Computed values

diamond cubic Si, defect pair of a substitutional Ge atom and the Si self-interstitial (Ge_Si–Siᵢ), charge -1, spin 1/2, about Cs symmetry, nucleus: Si with 4 Si at 2.35 to 2.47 Å and 1 Ge at 2.53 Å, 2.53 Å from the atom with the most spin, mean of 2 alike by r2SCAN on HSE06 geometries (remark: probably depends on the cell's size; sensitive to the k-mesh; the isotropic part lacks core polarization) => isotropic hyperfine constant a(²⁹Si) 20.6 MHz, b(²⁹Si) (A∥ = a + 2b) 0.87 MHz
coherently strained Ta on W(110) by r2SCAN+rVV10 (remark: this method missed its lab check on wetting) => formation energy per atom of monolayer 1 relative to the unstrained bulk metal (negative = wetting) -0.50 eV, ΔE per atom for adding monolayer 2 from unstrained bulk metal -0.04 eV, ΔE per atom for adding monolayer 3 from unstrained bulk metal 0.09 eV, surface energy change Δγ at 1 ML, with the film metal referenced to its bulk -1.14 J/m2, first-layer binding energy per atom with respect to isolated gas-phase atoms (positive if bound) 8.81 eV, energy per atom for the first ML to go subsurface, under the outermost substrate layer 0.23 eV
α-quartz SiO2 [P3221], S on O's site next to interstitial F, charge -1, atom: S with 2 Si at 2.03 to 2.30 Å, part of the defect by r2SCAN => ground-state q_Bader(S) -1.36 e
wurtzite AlN [P63mc], Li on Al's site next to a vacancy of N, in its lowest form at each charge by HSE06 (remark: not checked against measurements) => ΔE^f (q = 0, hydrostatic, ΔV/V0 = -1.5%) 75 meV, ΔE^f (q = 0, hydrostatic, ΔV/V0 = +1.5%) -89 meV, change in defect formation energy at -2% biaxial strain in the (001) plane for charge state 0 140 meV, change in defect formation energy at +2% biaxial strain in the (001) plane for charge state 0 -276 meV, formation energy at -1% strain under [100] uniaxial stress relative to the unstrained crystal, charge state 0, energetically most favourable orientation 26 meV, formation energy at +1% strain under [100] uniaxial stress relative to the unstrained crystal, charge state 0, energetically most favourable orientation -45 meV
Al₂O₃/SiO₂ gate stack on Si(001), O atom (bonded to 1 Si at 1.65 Å and 2 Al at 1.79 to 2.00 Å; 0.1 Å into the amorphous Al2O3 from the SiO2/Al2O3 interface nearest the channel's upper face) in a stack by HSE06 ΔSCF (remark: atoms' shifts narrowly missed their lab check; one small model of the interface; includes this model's interface dipole) => O 1s CLS (ref. mean BE inside a-SiO₂ on the upper channel surface) 0.51 eV
F-decorated O vacancy near the interface of amorphous Al₂O₃ on amorphous In₃GaZn₂O₈, at a depth of 0.4 Å in amorphous In₃GaZn₂O₈ from interface 1 by r2SCAN (remark: one site in one model; shallow levels aren't counted) => q for E_VBM ≤ EF ≤ E_CBM in a-In₃GaZn₂O₈ 1 e
CHOH* → HCO* + H* on Ir(111) by RPBE//rev-vdW-DF2 (remark: not checked against measurements) => ΔE_rxn (species adsorbed separately) -0.14 eV
amorphous Al₂O₃ with 7.2 OH/nm², reaction [C2H5O]* + Mo(cht)(CO)3 → [C2H5O]Mo(cht)(CO)2* + CO (Mo(cht)(CO)3 = tricarbonyl(cycloheptatriene)molybdenum) at a full inhibitor layer of ethanol (bound by EtOH + OH* → C2H5O* + H2O; 5.4 per nm²), 1.11 nm² supercell by rev-vdW-DF2//r2SCAN+rVV10 (remark: not checked against measurements; one patch of a glass that a learned potential made; the separated products may be too high; the slab has a lower form) => reaction energy to the fully separated products, referenced to the separated reactants 1.69 eV